First-principles data

* hexagonal Ga3Ir2RuZr3 (space group No. 189): DFT (r2SCAN) electronic density of states at the Fermi level N(EF) 0.54 per eV per atom
* triclinic AgBaCl6Cu2 (space group No. 2): hybrid DFT (HSE06) computed electronic band gap 0.1 eV
* tetragonal Al4Zn (space group No. 87): DFT (r2SCAN) plasma energy ħω_p 11.34 eV, vF,rms 15.4 ×10⁵ m/s, resistivity–mean free path product (ρλ) 6.11 ×10⁻¹⁶ Ω m², min. plasma freq. 11.04 eV, maximum plasma energy ħω_p 11.93 eV, product of bulk resistivity and mean free path (ρ0λ) along the optimal axis 5.59 ×10⁻¹⁶ Ω m²
* hexagonal CuGeSr (space group No. 187): DFT (r2SCAN) worst-axis ρ0λ 38.1 ×10⁻¹⁶ Ω m²